Calculated properties

Task: estimate the r²SCAN+U result for rhombohedral iron scandium vanadium oxide Fe$_2$ScVO$_6$ [R3].
Answer: net spin moment 1.20 μ_B/atom

Task: estimate the r²SCAN+rVV10 result for cubic SeBr$_4$ (selenium(IV) bromide) [I$\bar{4}$3m].
Answer: net spin moment 0.00 μ_B/atom

Q: What does r²SCAN+U give for monoclinic NaMn$_3$SbO$_6$ [C2] (remark: the magnetic order is undecided)?
A: The net spin moment is 0.45 μ_B/atom.

Task: estimate the r²SCAN+rVV10 result for tetragonal Cs-Pd-Pb compound Cs$_2$PdPb$_5$ [I4/mcm].
Answer: net spin moment 0.00 μ_B/atom

Q: What does r²SCAN+rVV10 give for Rb2TlSb3 [R3m]?
A: The net spin moment is 0.00 μ_B/atom.

Task: estimate the r²SCAN+rVV10 result for LiCoSe2 [I-42d].
Answer: net spin moment 0.00 μ_B/atom

Task: estimate the r²SCAN+U result for triclinic gallium chromium vanadium oxide GaCrV$_2$O$_6$ [P1].
Answer: net spin moment 0.00 μ_B/atom

Task: estimate the HSE06 result for rhombohedral SrHfO$_3$ (strontium hafnium oxide) [R$\bar{3}$c].
Answer: net spin moment 0.00 μ_B/atom